First-principles data

PbTi2O5 (space group C2), on the lattice of BaTi2O5
functional: HSE
remark: without LO-TO splitting
highest zone-center phonon: 829 cm⁻¹

LaTeF (space group P63/mmc)
functional: PET-MAD-S 1.6 (machine-learned potential)
remark: without LO-TO splitting
highest zone-center phonon: 248 cm⁻¹

NiCuTe (space group F-43m), pressurized to 10 GPa
functional: LDA
remark: without LO-TO splitting
highest zone-center phonon: 265 cm⁻¹

Cu2AgZn (space group P4/mmm)
functional: GGA-PBEsol
remark: without LO-TO splitting
highest zone-center phonon: 221 cm⁻¹

CoPSe (space group P213)
functional: HSE
remark: without LO-TO splitting
highest zone-center phonon: 428 cm⁻¹

Zr2SnS2Se4 (space group P3m1)
functional: r2SCAN+D3(BJ)
remark: without LO-TO splitting
highest zone-center phonon: 327 cm⁻¹

SrGeP2O8 (space group C2/m)
functional: r2SCAN+D3(BJ)
remark: without LO-TO splitting
highest zone-center phonon: 1213 cm⁻¹

Nb4B2SnS (space group P-6m2)
functional: GGA-PBEsol
remark: without LO-TO splitting
highest zone-center phonon: 662 cm⁻¹

Mg2Zn3S4Se (space group R3m), on the lattice of Mg2Cd3S4Se
functional: PET-OMAD-S (machine-learned potential)
remark: without LO-TO splitting
highest zone-center phonon: 339 cm⁻¹

Pt4S7Te (space group R3m), on the lattice of Mo4S7Te
functional: GGA-PBEsol
remark: without LO-TO splitting
highest zone-center phonon: 361 cm⁻¹

MoNi2Al (space group P4/mmm)
functional: MACE-MPA-0 (machine-learned potential)
remark: without LO-TO splitting
highest zone-center phonon: 286 cm⁻¹

MgRhCuGa (space group Pmmm)
functional: HSE
remark: doubtful: it relaxed to a cell whose proportions differ from the given one's by over 8%; without LO-TO splitting
highest zone-center phonon: 317 cm⁻¹

C11b Ti2Pd, under uniaxial strain of -0.75% in the [100] direction
functional: LDA
remark: without LO-TO splitting
highest zone-center phonon: 325 cm⁻¹

CaIrGe2 (space group R-3m), using the SrIrGe2 cell parameters
functional: MACE-MPA-0 (machine-learned potential)
remark: without LO-TO splitting
highest zone-center phonon: 161 cm⁻¹

TiWVC3 (space group P3m1), under biaxial strain of -0.5% in the (10-10) plane
functional: r²SCAN
remark: without LO-TO splitting
highest zone-center phonon: 690 cm⁻¹

Ir5Si (space group Cmmm)
functional: PET-OMat-S (machine-learned potential)
remark: without LO-TO splitting
highest zone-center phonon: 236 cm⁻¹

CsZnTlF4 (space group I4mm)
functional: GGA-PBEsol
remark: without LO-TO splitting
highest zone-center phonon: 392 cm⁻¹

Mo2ReSSe5 (space group Cm), -2.4% biaxial strain in the (001) plane
functional: rVV10
remark: doubtful: the cell may not be fully relaxed; without LO-TO splitting
highest zone-center phonon: 362 cm⁻¹

MgGaAlSeS2Te (space group P1), under biaxial strain of +1.6% in the (001) plane
functional: GGA-PBEsol
remark: without LO-TO splitting
highest zone-center phonon: 431 cm⁻¹

Cd4SnSe3Te2 (space group R3m), on the lattice of Pb4SnSe3Te2
functional: GGA-PBEsol
remark: doubtful: a control may not isolate what it is meant to, or may not be quite as described; without LO-TO splitting
highest zone-center phonon: 143 cm⁻¹

TaZr2 (space group P6/mmm)
functional: SOGGA
remark: without LO-TO splitting
highest zone-center phonon: 188 cm⁻¹

Zn3Y (space group Pm-3m)
functional: r²SCAN
remark: without LO-TO splitting
highest zone-center phonon: 192 cm⁻¹

hexagonal InFeO3, pressurized to 12 GPa
functional: r²SCAN
remark: not the ground state; without LO-TO splitting
highest zone-center phonon: 705 cm⁻¹

Ca2AgCd (space group Fm-3m)
functional: rev-vdW-DF2
remark: without LO-TO splitting
highest zone-center phonon: 187 cm⁻¹